First-principles data

We ran M06-SX on BaGaF5 (space group C2/c) and found that its calculated band gap is 8.88 eV. When a neutral F vacancy (V_F) in YBiO2F2 (space group P-4m2, tetragonal) (24-atom supercell, elemental reference states) is calculated with PBEsol, the formation energy is 5.12 eV. When Co3Ni (space group P-6m2, hexagonal) is calculated with PBEsol, the volume is 10.4 Å³/atom. When a substitutional Sc impurity at the vanadium site (Sc_V) in MoVSe2Te2 (space group P3m1, trigonal) (1-in-4 replacement) is calculated with r2SCAN+rVV10, the substitution energy is -1.00 eV. When the (10-11) surface of hexagonal ZrO (space group P-62m) (7.8 Å film) is calculated with HSE12 (remark: doubtful: it includes the strain energy of another functional's geometry), the surface energy is 1.71 J/m2. We ran r2SCAN+rVV10 on a sheet of TaGaOCl4 (space group C2) (1 layer) and found that its mean distance to the nearest neighbour is 2.304 Å, its height between the outermost atoms is 3.342 Å, its lattice constant a is 3.870 Å and its lattice constant b is 7.042 Å. We ran r2SCAN+SOC on the (100) surface of Ag2Sn (space group I4/mmm, tetragonal) (7.3 Å thick) and found that its work function is 4.28 eV. When a substitutional Au impurity at the Si site (Au_Si) in SiO2 (space group I-42d, tetragonal) (1-in-16 replacement) is calculated with revTPSS (remark: doubtful: it includes the strain energy of another functional's geometry), the substitution energy is 12.22 eV. We ran PBEsol on a neutral In-on-Te antisite defect (In_Te) (site 3 of 5) in a sheet of InSb5Se4Te5 (30-atom supercell, elemental reference states) and found that its formation energy is 1.46 eV. We ran PBEsol on the (100) surface of Fr4RbBr5 (space group Immm, orthorhombic) (7.7 Å thick) and found that its electron affinity is 1.87 eV. When FeAsO4 (space group C2) is calculated with r2SCAN, the calculated widest gap near the Fermi level is 2.595 eV and the calculated gap between filled and empty levels is 2.595 eV. We ran r2SCAN on Zr6PdIn (space group I4/mmm) and found that its lattice constant a is 4.479 Å, its lattice constant c is 17.40 Å, its density is 7.314 g/cm³, its mean distance to the nearest neighbour is 3.083 Å and its shortest distance between two atoms is 3.055 Å. Experimentally, bulk MgTe (phase not stated) has a band gap of 3.49 eV. When the (010) surface of MgTe (space group Pmmn, orthorhombic) (14.0 Å thick) is calculated with LAK, the calculated band gap is 3.10 eV. When a neutral Te-on-S antisite defect (Te_S) in a sheet of InGaSTe (cell size N_atoms = 36) is calculated with r2SCAN+D4 (remark: doubtful), the electron affinity is 4.13 eV. When a neutral Sn-on-Pt antisite defect (Sn_Pt) in PtPdSn4 (space group P4/mmm, tetragonal) (cell size N_atoms = 24) is calculated with HSE06, the density of states within about 0.4 eV of the Fermi level is 0.349 states/eV per atom. When the (110) surface of Sc5SiS4 (space group I4/m, tetragonal) (17.5 Å thick) is calculated with HSE06 (remark: doubtful: it includes the strain energy of another functional's geometry), the surface energy is 0.84 J/m2. We ran HSE06 on the (11-20) surface of Hf3ZrBi2As2 (space group P3m1, trigonal) (5.9 Å thick) and found that its calculated band gap is 0.00 eV. We ran rVV10 on the neutral Hf self-interstitial (Hf_i) in HfTiBr6 (space group P-31m, trigonal) (cell size N_atoms = 24) and found that its density of states within about 0.4 eV of the Fermi level is 0.535 states/eV per atom, its spin polarisation near the Fermi level is 48.73 %, its net spin moment of the cell is 4.982 μB and its largest spin moment on one atom is 0.957 μB. When YbCuSb (space group P63/mmc, hexagonal) is calculated with LDA (remark: doubtful), the density of states within about 0.4 eV of the Fermi level is 0.105 states/eV per atom. When the (11-20) surface of SrAgP (space group P63/mmc) (4.4 Å film) is calculated with HISS, the calculated band gap is 1.21 eV. When the (001) surface of CoNiSi2 (space group P21, monoclinic) (8.8 Å thick) is calculated with r2SCAN, the surface energy is 1.39 J/m2. We ran PBEsol on a neutral In-on-Ga antisite defect (In_Ga) (site 1 of 2) in InGa4AlN6 (space group R3, rhombohedral) (24-atom supercell, elemental reference states) and found that its formation energy is 1.40 eV. When the (110) surface of GaTaO4 (space group C2/m, monoclinic) (7.2 Å thick) is calculated with HSE12s, the calculated smallest direct gap is 5.728 eV. When a nanosheet of GaAlSeS (space group P-3m1, trigonal) (1 monolayer) is calculated with rVV10, the cleavage energy is 0.31 J/m2.